compound, case, theory, remark, Fermi level above the monoclinic ZrO2 VBM at which charge states +2 and 0 have equal formation energy [eV]
an O vacancy near the interface of monoclinic ZrO2(001) on amorphous SiO2, "0.5 Å into the monoclinic ZrO2 from interface 2, at a site bonded to 1 Si + 2 Zr", r²SCAN, one site in one model; a nearby site is lower; a lower state of another sort isn't counted; the same calculation in HSE06 missed its lab check, 3.31